{"formula": "O-covered Mo(110) (0.50 ML, threefold sites, 2×1)", "case": "surface Mo atom (bonded to H, 2 O and 10 Mo; 1.1 Å below the adsorbate-free surface's top heavy atom) beside reacted SiH4 (split into SiH3 (on O) and H (on Mo)), adsorbate coverage of 0.89 per nm²", "xc": "r2SCAN+rVV10", "remark": "other products may be lower", "bond length d(Mo-H) [Å]": 1.99, "min. Mo-O bond distance [Å]": 2.04, "Mo-O bond length (max) [Å]": 2.22, "minimum bond distance r_min(Mo–Mo) [Å]": 2.65, "length of the longest molybdenum–molybdenum bond [Å]": 3.20}